According to PBE, monoclinic SnSSe (space group #9) (uniaxial [010] strain of +1.6%, laterally clamped) has a hole conductivity effective mass (directional harmonic mean) of 0.993 mₑ. At the r2SCAN level, monoclinic Sn2GeSi3N8 (space group #6) (uniaxial strain ε = -1.2% along [001]) (remark: doubtful) shows a hole conductivity effective mass (directional harmonic mean) of 2.178 mₑ. According to revTPSS, Rb2TaNbO6 (space group Fm-3m) (remark: doubtful) has a hole conductivity effective mass (directional harmonic mean) of 1.412 mₑ. According to PBE, tetragonal Ba2TiSnO6 (space group #123) (ε_biax = +1% in the (001) plane) (remark: doubtful) has a hole conductivity effective mass (directional harmonic mean) of 1.160 mₑ. At the PBEsol level, orthorhombic GeSi2O6 (space group #21) (remark: doubtful) shows a hole conductivity effective mass (directional harmonic mean) of 3.042 mₑ. According to LAK, rhombohedral Ge2ZrTiO6 (space group #160) has a hole conductivity effective mass (directional harmonic mean) of 1.420 mₑ. At the r2SCAN level, orthorhombic YSc2InN4 (space group #25) ((001)-plane biaxial strain: +2%, cell clamped out of plane) shows a hole conductivity effective mass (directional harmonic mean) of 0.391 mₑ, a strain energy per atom of 13.60 meV atom⁻¹ and a ⟨σ∥⟩ (tension positive) of 8.635 GPa. According to LDA, monoclinic InGa3Al2N6 (space group #8) has a hole conductivity effective mass (directional harmonic mean) of 0.596 mₑ. At the WC level, trigonal ordered Na0.5Li0.5S (space group #156) (ε_biax = +1.5% in the (0001) plane) shows a hole conductivity effective mass (directional harmonic mean) of 1.246 mₑ. At the PBEsol level, orthorhombic TeSnO4 (space group #65) shows a hole conductivity effective mass (directional harmonic mean) of 0.604 mₑ. At the SCAN level, trigonal GaAl2N3 (space group #156) (ε_biax = +1% in the (0001) plane) shows a hole conductivity effective mass (directional harmonic mean) of 0.741 mₑ. According to PBE, monoclinic SnSi5Ge6 (space group #5) (ε_biax = +2% in the (010) plane) (remark: doubtful: the gap is so narrow that the bands may be inverted) has a hole conductivity effective mass (directional harmonic mean) of 0.060 mₑ. According to mBJ, anticotunnite Li2S has a hole conductivity effective mass (directional harmonic mean) of 0.869 mₑ. At the LAK level, monoclinic Sc2Al3B3N8 (space group #6) shows a hole conductivity effective mass (directional harmonic mean) of 1.377 mₑ. At the rVV10+U level, tetragonal YTiAl2O6 (space group #121) shows a hole conductivity effective mass (directional harmonic mean) of 2.260 mₑ and a highest spin magnetic moment among all atomic sites of 0.772 μB. At the GLLB-SC level, monoclinic TaNbO5 (space group #10) (remark: doubtful) shows a hole conductivity effective mass (directional harmonic mean) of 5.969 mₑ.